Calculated properties

Task: estimate the harmonic transition-state theory on RPBE//rev-vdW-DF2 result for the reaction Mo(PhEt)2* + O* → Mo(PhEt)* + cyclo[C(CH2CH3)(O)CHCHCHCHCH]* on Mo(321) precovered with 7.8 O per nm² (1.67 nm² cell, PhEt: ethylbenzene) (remark: a pose with a barely broken bond is lower; an adsorbate's ring lies on the surface, and has nearly left its metal; an adsorbed state may be short-lived; the layer rearranges into a higher form than its reference, and a lower one may exist; the barrier may be far too high, as the path may not begin at the reactant's lowest pose; the path may rise further; the barrier may be too low, as DFT didn't follow the whole path; a lower path may have been missed; only an estimate, as no saddle converged; may be too fast, as any rise to the separated fragments isn't counted).
Answer: log10 of the forward rate coefficient in s⁻¹ per surface site at 200 °C, for unit coverages of the reactants -32.4, log10 of the forward rate coefficient in s⁻¹ per surface site at 300 °C, for unit coverages of the reactants -24.9 and log10 of the forward rate coefficient in s⁻¹ per surface site at 400 °C, for unit coverages of the reactants -19.6

Task: estimate the PBEsol ΔSCF on r²SCAN+rVV10 geometries result for a surface O atom (bonded to Si; accepting an H bond from N, accepting an H bond from O; 0.4 Å below the adsorbate-free surface's top heavy atom) beside reacted SiMe3(NMe2) (turned into C5H16NSi (with H from the slab, with no bond to the surface)) on SiO2(10-10) (α-quartz) hydroxylated with 7.6 vicinal silanols per nm² (surface coverage 0.76 nm⁻²) (remark: its lab check passed, but had no case like this; other products may be lower).
Answer: E_B(O 1s) (adsorbate-free surface E_vac = 0, calibrated to one experimental line) 536.18 eV and XPS chemical shift of O 1s from the substrate component -1.89 eV

Q: What does LAK on r²SCAN geometries give for Ce_Sr-doped cubic SrTiO3 (Pm-3m) at 6.25% Sr-site occupancy (1.0×10^21 cm^-3) (periodic dopants in charge state q = 0, undoped lattice parameters from r2SCAN, w/o SOC) (remark: not checked against measurements; forms that distort the whole host were lower)?
A: The impurity scattering potential for electrons (rms matrix element times cell volume) at q = 0.80 Å⁻¹ and 0.09 eV from the conduction band edge is 8 eV Å³.

Task: estimate the r²SCAN-D4//ωB97X-D3(BJ) result for the reactant complex of the gas-phase oxidative addition Rh(Me-amd)(CO)2 + SiH2Cl2 → Rh(Me-amd)(SiH2Cl)Cl(CO)2 (singlet; Me-amd: N,N'-dimethylacetamidinate) (remark: not checked against measurements).
Answer: ΔH(298 K) relative to separated reactants -22.9 kJ/mol

Task: estimate the r2SCAN result for Ga at the Cu/TiN coincidence phase boundary with (111) planes facing each other and N-terminated TiN (interfacial solute density of one atom per 0.66 nm², 4:3 surface cells in coincidence at 30°, TiN side strained by -2.4% and -2.4%) (remark: not checked against measurements; an idealized interface, with no sites tried inside the TiN).
Answer: solute free-surface segregation energy, TiN fracture surface vs bulk Cu substitutional site (negative if favourable) -0.78 eV

Task: estimate the r2SCAN result for an O atom (bonded to 4 Zn; 2.71 Å from the defect) at an O vacancy holding one H (charge +1; as H on metal; the missing O was bonded to 1 Ga and 3 Zn; nearest metals Zn at 1.8 Å, Zn at 1.8 Å, Zn at 2.7 Å, Zn at 2.9 Å and Ga at 2.9 Å) in amorphous indium gallium zinc oxide with an atomic ratio of In:Ga:Zn = 1:3:6 (remark: not checked against measurements; a learned potential made the glass; includes a lasting rearrangement of the glass; without the cell's charged background, about 0.2 eV higher per unit of positive charge; with the core hole its sign may differ).
Answer: initial-state chemical shift of the O 1s binding energy from its mean in the defect-free film -0.17 eV and initial-state oxygen 1s core-electron binding energy minus that of the same atom without the defect 0.01 eV

Q: What does r²SCAN with semicore states give for an O atom (bonded to 2 In and 2 Zn at 1.98 to 2.33 Å) in amorphous indium gallium zinc oxide with an atomic ratio of In:Ga:Zn = 5:1:6 (pristine structure from quench run 5) (remark: such values missed their lab check; a learned potential made the glass)?
A: The ¹⁷O quadrupolar coupling constant C_Q is 1.74 MHz.

Task: estimate the r2SCAN result for the recoil ejection of ZrF from the surface of fluorinated monoclinic ZrO2(-111) with 18.0 × 10¹⁴ F atoms/cm² (collective outward-normal kick to ZrF, 3 Zr-O and 4 Zr-F surface bonds, Zr 1.80 Å below the highest atom, 1.33 nm² cell, 0 K).
Answer: mean partial charge from Bader analysis on the oxygen attached to it before momentum transfer -1.29 e

Q: What does rev-vdW-DF2 give for the reaction SiH3Cl* → SiH2Cl* + H* on Si-terminated tetragonal MoSi2(112) precovered with 4.0 N(CH3)2 per nm² (1.24 nm² cell)?
A: The d_TS(Si-H), breaking bond is 1.66 Å, the imaginary frequency of the transition state (magnitude, rigid slab) is 201 1/cm, the net QTAIM charge on the adsorbate in the transition state is -0.31 e and the ΔE_ZPE‡ for the forward reaction is -0.09 eV.

Q: What does RPBE//rev-vdW-DF2 give for the reaction Al(N(CH3)2)3* → Al(N(CH3)2)2* + N(CH3)2* on Al/Ni-terminated NiAl(110) precovered with 2.4 Me-amd per nm² (1.64 nm² cell, Me-amd: N,N'-dimethylacetamidinate) (remark: the saddle has no imaginary mode on a rigid slab; the reactant is unbound in this method, so this means little)?
A: The activation energy (E_a) relative to the adsorbed reactant state is 1.09 eV.

Task: estimate the r2SCAN result for an O atom (bonded to 3 Ga; 3.64 Å from the defect) at interstitial H (charge -1; as a hydroxyl; nearest metals Zn at 2.5 Å, Ga at 2.5 Å, Zn at 2.5 Å, Ga at 2.6 Å and Ga at 3.0 Å) in amorphous Ga-Zn-O with Ga:Zn = 1:1 (remark: not checked against measurements; a learned potential made the glass; metals trap two of the electrons; includes a lasting rearrangement of the glass; without the cell's charged background, about 0.2 eV higher per unit of positive charge; with the core hole its sign may differ).
Answer: initial-state chemical shift of the O 1s binding energy from its mean in the defect-free film 0.20 eV and initial-state oxygen 1s core-electron binding energy minus that of the same atom without the defect 0.05 eV

Task: estimate the ωB97M-V/SMD//B3LYP-D4 result for Ge–Si bond scission in aqueous GeH(SiH3)(OH)-SiH3, a molecular model of SiGe, by H2O with the aid of H3PO4 (3 additional explicit water molecules, 1 M etchant, direct pathway without adduct formation) (remark: this method missed its lab check; ωB97M-V's barriers for Ge and SiGe are far above those from measured etch rates).
Answer: Δ‡G at 25 °C (greatest increase from the reactants or any preceding local minimum) 168.8 kJ/mol, log10 of the per-bond transition state theory rate in s⁻¹ at 25 °C in 1 M etchant -16.8 and log10 k_Eyring (second order, per bond, k in L mol⁻¹ s⁻¹, dilute limit, 25 °C) -16.8

Task: estimate the RPBE on r²SCAN geometries result for Bi migration by the vacancy mechanism in PtAl2 in Fm-3m (on Al's site, paired with a vacancy of Al) (remark: the same calculation in r2SCAN missed its lab check).
Answer: E_a for diffusion at constant c_v 0.44 eV

Task: estimate the r2SCAN result for Ge,Sn co-doped antipolar orthorhombic Pbca ZrO2 with 3.12% Ge and 3.12% Sn on the cation sites (stress-free, Zr30GeSnO64 SQS supercell, one configuration) (remark: not checked against measurements).
Answer: computed VBM–CBM gap (counting any defect levels) 3.88 eV

Task: estimate the rev-vdW-DF2//r²SCAN+rVV10 result for the reaction AlBr* + F* + SiBr4(g) → AlBr2* + SiFBr3(g) at a top Al atom (originally bonded to 3 F and 3 O) on (0001) surface of fluorinated α-Al2O3, 10.2 F atoms/nm² (reconstructed surface, 1.37 nm² cell) (remark: not checked against measurements; the surface has many rebuilt forms, and lower ones may exist).
Answer: reaction energy ΔE for taking up the ligand -0.01 eV

Task: estimate the r²SCAN+rVV10 result for interstitial Mn inside the layer in free-standing monolayer 2H-MoSe2.
Answer: equilibrium charge state at midgap 0.00 e